Simulation summary

Task: estimate the ωB97X-D3(BJ) result for gaseous SiH(OSiH3)⁺ (doublet, cation of: hydrido(siloxo)silicon).
Answer: zero-point vibrational energy 0.997 eV, lowest harmonic vibrational wavenumber 60 cm^-1 and highest vibrational frequency in the harmonic approximation 2348 cm^-1

Task: estimate the ωB97X-D3(BJ) result for gaseous PdCp(OH)⁺ (doublet, cation of: (cyclopentadienyl)(hydroxo)palladium).
Answer: zero-point vibrational energy 2.651 eV

Task: estimate the ωB97X-D3(BJ) result for gaseous InMe3(OMe2)⁻ (doublet, in loosely held pieces, anion of: (dimethyl ether)trimethylindium) (remark: the ion is at best metastable).
Answer: zero-point vibrational energy 5.038 eV

Task: estimate the ωB97X-D3(BJ) result for gaseous Fe(CO)4⁺ (doublet, cation of: tetracarbonyliron) (remark: a ground state's spin is unsure).
Answer: zero-point vibrational energy 0.907 eV

Q: What does ωB97X-D3(BJ) give for gaseous SnCl3(NSi2H6) (name: trichloro(disilylamido)tin)?
A: The zero-point vibrational energy is 1.678 eV.

Task: estimate the ωB97X-D3(BJ) result for gaseous Mg(NCO)2⁺ (doublet, cation of: bis(isocyanato)magnesium).
Answer: zero-point vibrational energy 0.686 eV, lowest harmonic vibrational wavenumber 25 cm^-1 and highest vibrational frequency in the harmonic approximation 2363 cm^-1

Task: estimate the ωB97X-D3(BJ) result for gaseous MoCl4(NMe2)⁺ (singlet, cation of: tetrachloro(dimethylamido)molybdenum).
Answer: zero-point vibrational energy 2.412 eV

Q: What does ωB97X-D3(BJ) give for gaseous MoBr(CO)2⁻ (triplet, anion of: bromodicarbonylmolybdenum)?
A: The zero-point vibrational energy is 0.454 eV, the lowest harmonic vibrational wavenumber is 43 cm^-1 and the highest vibrational frequency in the harmonic approximation is 1957 cm^-1.